a-Y0.88Ta0.12O1.62 was studied in r2SCAN with HSE06's shift (remark: a learned potential made the glass), where its computed Tauc gap equals 5.12 eV and its index of refraction at 633 nm equals 2.009.

Within r2SCAN with HSE06's shift, a-Hf0.45Ti0.37Al0.18O1.91 (remark: a learned potential made the glass) is found to have a computed Tauc gap of 4.32 eV and an index of refraction at 633 nm of 2.131.

amorphous Al67Lu33 oxide was studied in r2SCAN with HSE06's shift (remark: a learned potential made the glass), where its computed Tauc gap equals 5.48 eV and its index of refraction at 633 nm equals 1.785.

Within r2SCAN with HSE06's shift, a-Ga28Se6Te66 (remark: a learned potential made the glass; this method failed a lab check: Tauc gap, between like materials) is found to have a computed Tauc gap of 0.635 eV.

Within r2SCAN with HSE06's shift, a-SiBOxNy (Si:B = 78:22, O:N = 61:39) (remark: a learned potential made the glass) is found to have a computed Tauc gap of 5.56 eV and an index of refraction at 633 nm of 1.657.

a-Al0.89Ti0.11O1.555 was studied in r2SCAN with HSE06's shift (remark: a learned potential made the glass), where its computed Tauc gap equals 4.37 eV and its index of refraction at 633 nm equals 1.773.

amorphous As37Sb23S40 was studied in r2SCAN with HSE06's shift (remark: a learned potential made the glass; this method failed a lab check: Tauc gap, between like materials), where its computed Tauc gap equals 1.12 eV.

Within r2SCAN with HSE06's shift, a-HfSiOxNy (Hf:Si = 75:25, O:N = 50:50) (remark: a learned potential made the glass) is found to have a computed Tauc gap of 3.55 eV and an index of refraction at 633 nm of 2.305.